First-principles data

compound  symmetry  case  method  result  observed
(10-1) monoclinic Al₂Cd₂Te₅ surface  C2  -  r2SCAN+rVV10  ionization potential 5.60 eV  -
rhombohedral B₁₈O₂₁N₄  R32  -  r2SCAN  mean linear thermal expansion at 300 K in the full quasi-harmonic approximation by r2SCAN -10.1 10⁻⁶/K; share of the positive part of the expansion at 300 K that modes with a negative Grüneisen parameter cancel, by r2SCAN 185 %  -
orthorhombic LaSr₂GeN  Pnma  temperature: 300, bands: hse06, doping: 20  Boltzmann transport with scattering in proportion to the density of states (r2SCAN's bands fitted to HSE06's, with spin-orbit coupling)  Seebeck coefficient with 10²⁰ electrons per cm³ at 300 K, with scattering in proportion to the density of states -116 μV/K; Seebeck coefficient with 10²⁰ holes per cm³ at 300 K, with scattering in proportion to the density of states 16 μV/K  -
Rb2NaIn3Te6  Fmmm  -  r2SCAN+rVV10  formation energy -0.83 eV per atom  -
trigonal MgLiNaTe₂  P3m1  -  r2SCAN+rVV10  formation energy -1.13 eV per atom  -
rhombohedral AlCuSiO₄  R-3  -  r2SCAN+U  shear modulus 40 GPa; Young's modulus 109 GPa  -
D03 Co₃Fe  -  -  r2SCAN  bulk modulus 204 GPa  -
hexagonal Ga₂In₂MgO₇  P6₃mc  -  r2SCAN  formation energy -2.13 eV per atom  -
Mn2AlPN4  I-4  -  HSE06  calculated band gap 2.85 eV  -
rhombohedral ordered GeTe₀.₇₅Se₀.₂₅  R3m  temperature: 300  Boltzmann equation in r2SCAN+rVV10  mean lattice thermal conductivity at 300 K by the Boltzmann equation in r2SCAN 2.10 W/(m K); lattice thermal conductivity in its worst direction at 300 K by the Boltzmann equation in r2SCAN 1.18 W/(m K); ratio of the best direction's lattice thermal conductivity to the worst's at 300 K by the Boltzmann equation in r2SCAN 2.17; mean width of the phonons, as a share of their frequency, at 300 K by the Boltzmann equation in r2SCAN 2.61 %; share of the lattice thermal conductivity that is tunnelling between modes at 300 K by the Boltzmann equation in r2SCAN 12.09 %  -
rhombohedral TlRbS₂  R-3m  -  r2SCAN+rVV10  formation energy -0.72 eV per atom  -
orthorhombic SnCs₅As₂P  Pnma  -  r2SCAN+rVV10  formation energy -0.58 eV per atom  -
hexagonal CuY₈P₅S₃  P6₃/mmc  -  r2SCAN  density 4.70 g/cm³; energy above competing phases 33 meV/atom; cohesive energy 5.62 eV/atom; states at Fermi level 0.33 per eV per atom  -
Fe2NiPd  P4/mmm  -  r2SCAN  calculated band gap 0.00 eV  -
NbON  Pca21  (100) surface  r2SCAN+rVV10  surface energy 1.68 J/m²  -
orthorhombic MgB₂C  Amm2  -  r2SCAN  volume 9.5 Å³ per atom  -
orthorhombic RuGe  Pnma  spin-orbit: if heavy  linear response in r2SCAN  electron-phonon coupling λ 0.40  -
orthorhombic Ti₃Y₂O₉  P2₁2₁2₁  -  r2SCAN  electronic permittivity 5.30; lowest optical vibration at Γ 69 cm⁻¹; highest vibration at Γ, with the longitudinal shift 887 cm⁻¹; least principal static permittivity 36.6; mean frequency of the polar vibrations 169 cm⁻¹  -
hexagonal Zr₃Tm  P6₃/mmc  -  r2SCAN, quasi-harmonic to first order  mean linear thermal expansion at 300 K by r2SCAN 6.9 10⁻⁶/K; mean linear thermal expansion from 300 to 1000 K by r2SCAN 7.4 10⁻⁶/K; mean Grüneisen parameter at 300 K by r2SCAN 0.99; thermal pressure coefficient at 300 K by r2SCAN 1.63 MPa/K  -
monoclinic Tl₂GeTe₃  P2₁/c  temperature: 300  r2SCAN+rVV10  lattice thermal conductivity in its best direction at 300 K by the Boltzmann equation in r2SCAN 0.28 W/(m K); mean lattice thermal conductivity with one isotope of each element at 300 K by the Boltzmann equation in r2SCAN 0.25 W/(m K); share of the heat-carrying phonons' scattering that is by four-phonon collisions at 300 K by the Boltzmann equation in r2SCAN 21.1 %; free path beyond which half of the heat is carried at 300 K by the Boltzmann equation in r2SCAN 11.1 nm; lattice thermal conductivity along a at 300 K by the Boltzmann equation in r2SCAN 0.25 W/(m K); lattice thermal conductivity along b at 300 K by the Boltzmann equation in r2SCAN 0.23 W/(m K)  Tl2GeTe3 (Tl2SnTe3 type, Pnma): thermal conductivity 0.29 W/(m K) (298 K, lattice part)
cubic AuBa₂P  Fm-3m  temperature: 600, carriers: holes, doping: 19  AMSET, without screening, in r2SCAN with spin-orbit coupling  mobility of holes at 600 K by AMSET 33 cm²/(V s); Seebeck coefficient with 10¹⁹ holes per cm³ at 600 K by AMSET 471 μV/K; peak power factor with holes at 600 K by AMSET 71.7 μW/(cm K²)  -
orthorhombic AlInO₃  Pnma  -  r2SCAN  shear modulus 118 GPa; Young's modulus 301 GPa  -
cubic Cu₂LaBaO₆  Fm-3m  -  r2SCAN  width of the clear window above the lowest plasmon 1.14 eV; width of the hyperbolic range of photon energy 0.00 eV; chroma C* 2; lightness L* 82; redness a* -1; yellowness b* -1  -
trigonal SnCd₃Na₂O₆  P3₁12  temperature: 300  HSE06  lattice thermal conductivity along c at 300 K by the Boltzmann equation in HSE06 1.32 W/(m K)  -
hexagonal LiC₆  P6/mmm  -  r2SCAN  resistivity at 300 K 3.3 μΩ cm  resistivity 55.6 μΩ cm (along c, conductivity, first-stage graphite intercalation compound)
(21-30) hexagonal Zn₂Mo surface  P6₃/mmc  -  r2SCAN  surface energy 1.97 J/m²  -
(131) orthorhombic Zr₉S surface  Fddd  -  r2SCAN  surface energy 1.56 J/m²  -
orthorhombic AlPd₂Ni₂Pr  Cmmm  -  r2SCAN  formation energy -0.64 eV per atom  -
(NO)(PF6)  Pc  -  r2SCAN+rVV10  formation energy -2.14 eV per atom  -
WMoSe3S  P3m1  carriers: holes  a model fitted to full electron-phonon transport (PBEsol, on bands fitted to HSE06's, with spin-orbit coupling)  best power factor with holes, as a mean over directions, by a model fitted to full matrix elements 71 μW/(cm K²)  -
hexagonal TiBeLa₃Te₃S₄  P6₃  -  r2SCAN  net magnetic moment 0.00 μB per atom  -
hexagonal Os₄Re₃Mo  P-6m2  -  r2SCAN  shear modulus 225 GPa; Young's modulus 566 GPa  -